Computed values

PET-OMat-S+D3(BJ) (machine-learned potential) predicts that AgSnSb [F-43m] (+0.75% uniaxial strain along [001]) has a lowest zone-centre optic mode frequency (negative when imaginary) of 67.23 cm⁻¹.
HSE06 gives hcp Au a lowest zone-centre optic mode frequency (negative when imaginary) of 42.11 cm⁻¹.
HSE06 predicts that monoclinic CoZr<sub>2</sub>Ge [P2<sub>1</sub>/m, #11] has a lowest zone-centre optic mode frequency (negative when imaginary) of 97.47 cm⁻¹.
HSE03 predicts that CaLa2Te3 [P-3m1] (+1.8% shear strain between [0001] and [1-100]) has a lowest zone-centre optic mode frequency (negative when imaginary) of 69.40 cm⁻¹.
PBEsol predicts that monoclinic In<sub>2</sub>GeI<sub>4</sub> [C2/m, #12] (on the lattice of In2SnI4) has a lowest zone-centre optic mode frequency (negative when imaginary) of -27.37 cm⁻¹, an average ε<sub>∞</sub> of 6.870 and a zero-frequency electronic refractive index (directional average) of 2.621.
r2SCAN gives orthorhombic AlGa<sub>3</sub>PAs<sub>3</sub> [Amm2, #38] (+1.5% biaxial strain in the (001) plane) a lowest zone-centre optic mode frequency (negative when imaginary) of 67.25 cm⁻¹.
HSE06+D3 predicts that monoclinic ordered In<sub>1.5</sub>Al<sub>0.5</sub>S<sub>3</sub> [Cm, #8] (at 6 GPa) has a lowest zone-centre optic mode frequency (negative when imaginary) of -61.21 cm⁻¹.
SevenNet-l3i5 (machine-learned potential) predicts that orthorhombic Sn<sub>7</sub>C [Pmm2, #25] (-0.75% uniaxial strain along [001]) has a lowest zone-centre optic mode frequency (negative when imaginary) of 30.13 cm⁻¹.
PBEsol gives ScSbO4 [Cmmm] a lowest zone-centre optic mode frequency (negative when imaginary) of 114.4 cm⁻¹, an average ε<sub>∞</sub> of 4.556 and a zero-frequency electronic refractive index (directional average) of 2.135.
r2SCAN gives In5GaSb5As [P3m1] a lowest zone-centre optic mode frequency (negative when imaginary) of 24.44 cm⁻¹.
PBEsol+D3(BJ) gives orthorhombic CH<sub>3</sub>Cl [Cmc2<sub>1</sub>, #36] (at 6 GPa) a lowest zone-centre optic mode frequency (negative when imaginary) of 132.4 cm⁻¹.
r2SCAN gives PbTe [P63/mmc] (+1.6% uniaxial strain along [11-20]) a lowest zone-centre optic mode frequency (negative when imaginary) of -28.59 cm⁻¹.
PET-OMat-S (machine-learned potential) gives orthorhombic Nb<sub>2</sub>TiSb [Ama2, #40] a lowest zone-centre optic mode frequency (negative when imaginary) of 94.99 cm⁻¹.
PBEsol predicts that orthorhombic V<sub>2</sub>O<sub>5</sub> [Pmmn, #59] (+1.5% biaxial strain in the (100) plane) has a lowest zone-centre optic mode frequency (negative when imaginary) of 66.13 cm⁻¹, an average ε<sub>∞</sub> of 5.338 and a zero-frequency electronic refractive index (directional average) of 2.311. In the lab, unstrained V2O5 (Pmmn) shows an electronic permittivity of 4 and a refractive index of 2.42.
HSE06 predicts that R-Nb<sub>2</sub>O<sub>5</sub> (-3% uniaxial strain along [001], other dimensions held) (remark: doubtful) has a lowest zone-centre optic mode frequency (negative when imaginary) of 111.9 cm⁻¹.
PBEsol predicts that tetragonal Zn<sub>2</sub>RhY<sub>3</sub> [P4/mmm, #123] has a lowest zone-centre optic mode frequency (negative when imaginary) of 67.89 cm⁻¹, an ab-plane electron-phonon resistivity at room temperature of 27.38 uOhm cm, a c-axis ρ<sub>e</sub>-ph at room temperature of 60.21 uOhm cm, a total EPC strength λ of 0.482 and a mean free path of electrons at room temperature of 4.367 nm.
PBEsol gives orthorhombic AgNaTe [Cmme, #67] (remark: doubtful) a lowest zone-centre optic mode frequency (negative when imaginary) of 10.44 cm⁻¹.
r²SCAN+D3(BJ) predicts that 3R-MoS<sub>2</sub> [R3m, #160] (-2% uniaxial strain along [1-100]) has a lowest zone-centre optic mode frequency (negative when imaginary) of 290.0 cm⁻¹.
PBEsol gives BeCuAgGeS4 [I-4] a lowest zone-centre optic mode frequency (negative when imaginary) of 68.23 cm⁻¹.
PET-OMat-S (machine-learned potential) predicts that tetragonal InWTi<sub>2</sub> [P4/mmm, #123] has a lowest zone-centre optic mode frequency (negative when imaginary) of 115.4 cm⁻¹.
rVV10 predicts that InGa2Te2Se [Cm] has a lowest zone-centre optic mode frequency (negative when imaginary) of 32.29 cm⁻¹.
r2SCAN gives Sc2Se [P4/nmm] (on the lattice of Sc2S) a lowest zone-centre optic mode frequency (negative when imaginary) of 97.21 cm⁻¹.
PBEsol gives cubic ordered Ge<sub>0.5</sub>Si<sub>2.5</sub>N<sub>4</sub> [F-43m, #216] (-1.6% uniaxial strain along [111]) a lowest zone-centre optic mode frequency (negative when imaginary) of 284.1 cm⁻¹, a direction-averaged lattice contribution to the thermal conductivity at room temperature of 88.05 W m-1 K-1, a 300 K lattice thermal conductivity (LTC) transverse to the c axis of 86.93 W m-1 K-1, a κ<sub>ph</sub> ∥ c at room temperature of 90.29 W m-1 K-1 and an orientation-averaged phonon thermal conductivity at room temperature for isotopically pure material of 94.40 W m-1 K-1.
PBEsol gives rhombohedral Sc<sub>4</sub>HgAs<sub>4</sub>Se [R3m, #160] (+1.5% uniaxial strain along [11-20]) a lowest zone-centre optic mode frequency (negative when imaginary) of 11.52 cm⁻¹.
BLYP+D3(BJ) predicts that trigonal Bi<sub>2</sub>CaO<sub>6</sub> [P-31m, #162] (+1% biaxial strain in the (0001) plane) (remark: doubtful: it relaxed to a cell whose proportions differ from the given one's by over 8%) has a lowest zone-centre optic mode frequency (negative when imaginary) of 49.09 cm⁻¹.
HSE06 gives GeC [P42/mnm] (on the lattice of SiC) a lowest zone-centre optic mode frequency (negative when imaginary) of -49.49 cm⁻¹.
HSE06 gives cubic GaLi<sub>3</sub> [Fm-3m, #225] (-2.4% biaxial strain in the (110) plane) a lowest zone-centre optic mode frequency (negative when imaginary) of 208.8 cm⁻¹.
MACE-MPA-0 (machine-learned potential) gives orthorhombic CuLaTe<sub>2</sub> [Pmma, #51] a lowest zone-centre optic mode frequency (negative when imaginary) of -41.46 cm⁻¹.
PBEsol gives Hf3Si2 [P4/mbm] (-2% biaxial strain in the (110) plane) a lowest zone-centre optic mode frequency (negative when imaginary) of 101.1 cm⁻¹.
r2SCAN gives W2CuPd3 [Pmm2] a lowest zone-centre optic mode frequency (negative when imaginary) of 65.40 cm⁻¹.
PBEsol gives tetragonal Cu<sub>2</sub>AgI<sub>4</sub> [P-42m, #111] (-1.2% biaxial strain in the (001) plane) a lowest zone-centre optic mode frequency (negative when imaginary) of 43.30 cm⁻¹.
PBEsol gives orthorhombic Cu<sub>2</sub>AgPS<sub>4</sub> [Pmn2<sub>1</sub>, #31] a lowest zone-centre optic mode frequency (negative when imaginary) of 40.76 cm⁻¹.